Computed values

rev-vdW-DF2//r2SCAN+rVV10 run on amorphous TiO₂ surface with an OH density of 4.1 nm⁻², reaction O-H* + Hf(NMe2)4 → O-Hf(NMe2)3* + HNMe2 (Hf(NMe2)4 = tetrakis(dimethylamido)hafnium) at a full inhibitor layer of 3-hexyne (bound by hexyne + H* → C6H11*; 2.7 per nm²), less one molecule per cell,, 1.46 nm² periodic slab model (remark: not checked against measurements; one patch of a glass that a learned potential made; the separated products may be too high) finished: reaction energy from the separated reactants to the separated products = -1.54 eV